DFT results

HSE run on tetragonal CaAg5Mg [I-4m2, #119] finished: theoretical band gap = 0.00 eV
GGA-PBEsol run on orthorhombic GaAl2As3 [Cmc21, #36] finished: enthalpy of formation = -0.39 eV/atom
GGA-PBEsol run on monoclinic CuInTeS [Cc, #9] finished: enthalpy of formation = -0.35 eV/atom
GGA-PBEsol run on tetragonal Ga4NAs2Bi [I-42m, #121] finished: C33 = 106.8 GPa, C44 = 58.51 GPa, Poisson's ratio (Hill) = 0.266, polycrystalline longitudinal elastic wave velocity vl = 4.506 km/s, speed of sound (shear waves, polycrystal) = 2.543 km/s, Debye temperature (elastic) = 306.4 K
LDA run on tetragonal Ca4Cu4SbAs3 [I4mm, #107] finished: volume = 19.1 A^3/atom
RPA@r2SCAN run on tetragonal Li2InGaS4 [I-4, #82] finished: enthalpy of formation = -1.25 eV/atom
GGA-PBEsol run on tetragonal Ca2Mn3As2O2 [I-4m2, #119] finished: lowest optical-branch frequency at the BZ center (negative for an imaginary mode) = 98.81 cm-1
GGA-PBEsol run on CaSr2As2 [P-3m1] finished: Debye temperature (elastic) = 218.2 K